Calculated properties

When Sc6Ni16Si7 G-phase is calculated with DFT (r2SCAN), the calculated density is 6.38 g/cm³, the energy above the convex hull of competing phases is -51 meV atom⁻¹, the atomisation energy per atom is 5.29 eV atom⁻¹ and the density of states at the Fermi level is 0.66 per eV per atom. Experimentally, Sr2PrSbO6 (tetragonal) has a density of 6.02 g/cm³. We ran hybrid DFT (HSE06) on Sr2PrSbO6 (P2_1/c) and found that its calculated density is 5.96 g/cm³ and its energy above the convex hull of competing phases is -15 meV atom⁻¹. We ran r2SCAN+U on BaMgCrF7 (P2_1/c) and found that its calculated density is 4.46 g/cm³ and its energy above the convex hull of competing phases is 8 meV atom⁻¹. When Ca7SnN6 (Ibam) is calculated with DFT (r2SCAN), the calculated density is 3.40 g/cm³, the energy above the convex hull of competing phases is 33 meV atom⁻¹ and the atomisation energy per atom is 4.21 eV atom⁻¹.